DFT results

compound, space group, method, result
HfSc₅Ru₈In₂, P2/m, r²SCAN, average distance from Hf to its 8 nearest neighbors 2.749 Å; average distance from Sc to its 8 nearest neighbors 2.771 Å
ordered Hf₀.₅Zr₂.₅Fe₄In, C2/m, r²SCAN, average distance from Hf to its 8 nearest neighbors 2.672 Å; average distance from Zr to its 8 nearest neighbors 2.705 Å
ordered Hf₀.₅Ti₁.₅GaSi₂, Cm, r²SCAN, average distance from Hf to its 8 nearest neighbors 2.749 Å; average distance from Ti to its 8 nearest neighbors 2.717 Å